First-principles data

Y3GaAlN5 in I4mm
functional: DFT-r2SCAN
hole conductivity effective mass (directional harmonic mean): 0.429 m_0

Be4ZnCdSe6 in P1
functional: DFT-r2SCAN
hole conductivity effective mass (directional harmonic mean): 0.382 m_0
highest Γ-point phonon frequency of the simulation cell: 516.4 cm^-1
mixing enthalpy with respect to Cc Be₂ZnSe₃ and Cc Be₂CdSe₃: 5.605 meV/atom

CdZn2S2Te in Imm2
functional: DFT-PBEsol
hole conductivity effective mass (directional harmonic mean): 0.497 m_0
modulus of rigidity (Hill average): 22.99 GPa
VRH Young's modulus: 61.38 GPa
Poisson's ratio ν_H in the Hill approximation: 0.335
v_L (polycrystal): 4.263 km/s

YGa2AlN4 in Pmm2
functional: TASK
hole conductivity effective mass (directional harmonic mean): 2.041 m_0

KNa₂H₃ in Immm
functional: DFT-PBEsol
remark: doubtful
hole conductivity effective mass (directional harmonic mean): 1.743 m_0

Rb₃K₂AgO₂Te in P4̄m2
functional: DFT-r2SCAN
remark: doubtful
hole conductivity effective mass (directional harmonic mean): 2.132 m_0

CsRbK₂OI₂ in I4mm
functional: r2SCAN+D3(BJ)
remark: doubtful
hole conductivity effective mass (directional harmonic mean): 1.977 m_0

Sr2CaSnSe4 in P2/m
functional: DFT-PBEsol
hole conductivity effective mass (directional harmonic mean): 0.560 m_0
modulus of rigidity (Hill average): 28.81 GPa
VRH Young's modulus: 72.31 GPa
highest Γ-point phonon frequency of the simulation cell: 199.7 cm^-1
Poisson's ratio ν_H in the Hill approximation: 0.255
v_L (polycrystal): 4.263 km/s